Simulation summary

bare TiN(100), reaction TiI4 → TiI3* + I* at a full inhibitor layer of aniline (bound by aniline → C6H6N* + ½ H2; 4.5 per nm²), 1.78 nm² cell / rev-vdW-DF2//r²SCAN+rVV10 (remark: not checked against measurements; an unconfirmed saddle) / ΔE_TS (vs. separated reactants) 1.81 eV / activation energy from the adsorbed state 2.26 eV / ΔE_TS = E_TS(with inhibitor) − E_TS(without inhibitor), best site on each surface 4.91 eV
a-SiO2 with a surface OH coverage of 4.1 per nm², H2 adsorbed on a full inhibitor layer of butyltrihydroxysilane (bound by Si(nBu)(OH)3 + H* → SiC4H11O2* + H2O; 2.8 per nm²), supercell area of 1.45 nm² / r²SCAN+rVV10 (remark: one patch of a glass that a learned potential made; the slab has a lower form) / shortest adsorbate–surface H–O distance (H of the adsorbate, O of the surface) 2.67 Å / net charge of the adsorbed molecule by Bader charge analysis 0.00 e
amorphous HfO2 with 6.7 OH per nm², reaction O-H* + HfCpCl3 → O-Hf(C5H5)Cl2* + HCl (HfCpCl3 = trichloro(cyclopentadienyl)hafnium) at a full inhibitor layer of acetic acid (bound by AcOH + OH* → C2H3O2* + H2O; 6.7 per nm²), less one molecule per cell,, 1.19 nm² cell, gas at 10 Pa / transition-state theory on r²SCAN+rVV10 (remark: not checked against measurements; a surface atom is drawn up, over an unknown barrier; from a constrained structure, not a true saddle; one patch of a glass that a learned potential made; with estimated vibrations) / log10 of the first-order pre-exponential factor for reaction of the adsorbed species in s⁻¹ at 250 °C 12.1 / lg(k/s⁻¹) for the reaction starting from the adsorbed state, 250 °C -10.6
Cu(111) (clean surface), Si2Cl6 adsorbed on a full inhibitor layer of aniline (bound by aniline → C6H6N* + ½ H2; 5.4 per nm²), less one molecule per cell,, supercell area of 1.48 nm² / optB88-vdW//r²SCAN+rVV10 (remark: not checked against measurements) / molecular E_ads, negative for exothermic adsorption -0.52 eV
W(110) (clean surface), reaction Mo(cht)(CO)3 → C10H7MoO3* + H* (by C-H scission; Mo(cht)(CO)3 = tricarbonyl(cycloheptatriene)molybdenum) at a full inhibitor layer of aniline (bound by aniline → C6H6N* + ½ H2; 2.7 per nm²), supercell area 1.48 nm², p_gas = 10 Pa / transition-state theory on rev-vdW-DF2//r²SCAN+rVV10 (remark: not checked against measurements; assumes that the H is carried off; from a constrained structure, not a true saddle; with estimated vibrations) / log10 of the net rate per site in s⁻¹ at 150 °C, ignoring competing reactions -10.3 / log10 of the net rate per site in s⁻¹ at 250 °C, ignoring competing reactions -9.3 / log10 of the net rate per site in s⁻¹ at 350 °C, ignoring competing reactions -8.5
bare Ru(0001), reaction imidazole → C3H3N2* + H* (by C-H scission), 1.01 nm² cell / r²SCAN+rVV10 / d_TS(C–H) of the bond cleaved in the reaction 1.48 Å / lower limit of the transition-state imaginary frequency 797 1/cm / ΔE_ZPE of the transition state with respect to the isolated reactants -0.15 eV
Mo(110) (clean surface), reaction Mo(CO)6 → Mo(CO)5* + CO* at a full inhibitor layer of N,N-dimethylaniline (bound by PhNMe2 → C8H10N* + ½ H2; 2.0 per nm²), less one molecule per cell,, supercell area 1.54 nm², p_gas = 10 Pa / transition-state theory on r²SCAN+rVV10 (remark: not checked against measurements; an unconfirmed saddle; the product can fall back, so it assumes a further step that takes 1 s; with estimated vibrations) / log10 of the net rate per site in s⁻¹ at 150 °C, ignoring competing reactions 3.6 / log10 of the net rate per site in s⁻¹ at 250 °C, ignoring competing reactions 3.2 / log10 of the net rate per site in s⁻¹ at 350 °C, ignoring competing reactions 2.9
wurtzite CoO(0001) with 5.7 bridging OH per nm² (a model of cobalt's native oxide), reaction MoCl5 → MoCl4* + Cl* at a full inhibitor layer of 3-hexyne (bound by hexyne + H* → C6H11*; 2.8 per nm²), less one molecule per cell,, 1.40 nm² cell, gas at 10 Pa / transition-state theory on rev-vdW-DF2//r²SCAN+rVV10 (remark: not checked against measurements; this method nearly closes the oxide's gap; with estimated vibrations) / Arrhenius activation energy at 400 °C, relative to the adsorbed state 0.09 eV / lg(k/s⁻¹) for the reaction starting from the adsorbed state, 400 °C 12.5 / lg(r_f / s⁻¹) per site, reverse reaction excluded, T = 400 °C 4.1
amorphous Al2O3 with 7.2 OH per nm² plus the O-MoOF3* groups left by O-H* + MoOF4 → O-MoOF3* + HF, reaction MoOF3* + H2 → MoHOF2* + HF, supercell area 1.11 nm², p_gas = 10 Pa / transition-state theory on r²SCAN+rVV10 (remark: not checked against measurements; a lower path may exist; one patch of a glass that a learned potential made; the slab has a lower form) / log10 of the net rate per site in s⁻¹ at 150 °C, ignoring competing reactions -13.2 / log10 of the net rate per site in s⁻¹ at 250 °C, ignoring competing reactions -10.2 / log10 of the net rate per site in s⁻¹ at 350 °C, ignoring competing reactions -8.2 / log10 of the net rate per site in s⁻¹ at 450 °C, ignoring competing reactions -6.7
native oxide of molybdenum, modeled as amorphous MoO3 with 4.1 OH per nm², H2 adsorbed on a full inhibitor layer of 3-hexyne (bound by hexyne + H* → C6H11*; 2.7 per nm²), supercell area 1.46 nm², p_gas = 10 Pa / transition-state theory on HSE06-D3(BJ)//r²SCAN+rVV10 (remark: r2SCAN+rVV10 missed its lab check on layers' densities and losses; one patch of a glass that a learned potential made) / log10 of the equilibrium fractional coverage by the intact molecule at 250 °C, ignoring reactions -8.3
La2O3(0001) (hexagonal, hydroxylated, 10.0 OH/nm²), reaction MoO2Cl2 → MoO2Cl* + Cl*, supercell area of 1.20 nm² / rev-vdW-DF2//r²SCAN+rVV10 (remark: r2SCAN+rVV10 missed its lab check on barriers; a higher saddle may lie on the way; an unconfirmed saddle; includes a surface proton's move; other bonds change too; the slab has a lower form; the surface has many forms, and lower ones may exist) / activation energy from the adsorbed state 0.10 eV